Calculations on Ti2PdNi3Al2 (P3m1) (+1% uniaxial strain along [1-100]) with vdW-DF2 yield a density of states within about 0.2 eV of the Fermi energy of 0.756 states/eV per atom.
Calculations on TaPd7 (Fm-3m) with OFR2 yield a density of states within about 0.2 eV of the Fermi energy of 0.788 states/eV per atom.
Calculations on Ca2TiBiSe6 (R-3) with hybrid DFT (HSE06) (remark: doubtful: the average over energy may be far from the value at the Fermi level itself, and can even change the other way) yield a density of states within about 0.2 eV of the Fermi energy of 0.482 states/eV per atom.
Calculations on Hg2ZnSb2 (P3m1) (+1% biaxial strain in the (0001) plane) with TM yield a density of states within about 0.2 eV of the Fermi energy of 0.366 states/eV per atom, an E_strain of 1.099 meV atom⁻¹ and a mean in-plane stress σ∥ (positive = tensile) of 0.813 GPa.
Calculations on LuPd5Al2 (I4/mmm) (on the lattice of NpPd5Al2) with hybrid DFT (HSE06) yield a density of states within about 0.2 eV of the Fermi energy of 0.219 states/eV per atom.
With PBEsol+SOC, we obtain for ε-NbN (P63/mmc) (at 3 GPa) a density of states within about 0.2 eV of the Fermi energy of 0.562 states/eV per atom.
With DFT (r2SCAN), we obtain for FeRu3 (Pmm2) a density of states within about 0.2 eV of the Fermi energy of 0.916 states/eV per atom and an average vF of 4.326 10⁵ m/s.
Calculations on TiNbN (P4/nmm) (on the lattice of ZrNbN) with DFT-PBEsol yield a density of states within about 0.2 eV of the Fermi energy of 0.552 states/eV per atom, an isotropic shear modulus μ (Hill approximation) of 61.43 GPa, an isotropic Young's modulus in the Voigt–Reuss–Hill (VRH) scheme of 158.1 GPa, a stiffness matrix element C11 of 183.7 GPa, a stiffness matrix element C12 of 49.03 GPa and a stiffness matrix element C13 of 108.8 GPa.
With DFT (LDA), we obtain for CoAu3Al4 (P-3m1) a density of states within about 0.2 eV of the Fermi energy of 0.488 states/eV per atom.
With DFT-PBEsol, we obtain for Ni2Ge (P4/nmm) (+2% biaxial strain in the (001) plane, other dimensions held) a density of states within about 0.2 eV of the Fermi energy of 0.288 states/eV per atom, an E_strain of 11.06 meV atom⁻¹ and a mean in-plane stress σ∥ (positive = tensile) of 7.107 GPa.
With DFT-PBEsol, we obtain for CoNi7 (Fm-3m) a density of states within about 0.2 eV of the Fermi energy of 1.548 states/eV per atom, a spin polarization around the Fermi energy of -79.17 %, an isotropic shear modulus μ (Hill approximation) of 110.7 GPa, an isotropic Young's modulus in the Voigt–Reuss–Hill (VRH) scheme of 286.3 GPa, a stiffness matrix element C11 of 322.3 GPa and a stiffness matrix element C12 of 184.2 GPa.
With HSE12s, we obtain for Al (R-3m) a density of states within about 0.2 eV of the Fermi energy of 0.364 states/eV per atom and an average vF of 13.55 10⁵ m/s.
With DFT (r2SCAN), we obtain for cherepanovite (RhAs) a density of states within about 0.2 eV of the Fermi energy of 0.435 states/eV per atom.
With DFT (LDA), we obtain for Ga2GeN (P63/mmc) (at 12 GPa) a density of states within about 0.2 eV of the Fermi energy of 0.317 states/eV per atom.
With DFT (LDA), we obtain for Zr2FeN (P63/mmc) a density of states within about 0.2 eV of the Fermi energy of 0.531 states/eV per atom, a spin polarization around the Fermi energy of -6.65 %, an isotropic shear modulus μ (Hill approximation) of 82.87 GPa, an isotropic Young's modulus in the Voigt–Reuss–Hill (VRH) scheme of 216.9 GPa, a stiffness matrix element C11 of 322.4 GPa and a stiffness matrix element C12 of 117.1 GPa.
Calculations on Nb3Cr2Mo3 (Immm) (on the lattice of Nb3W2Mo3) with DFT (r2SCAN) yield a density of states within about 0.2 eV of the Fermi energy of 0.564 states/eV per atom.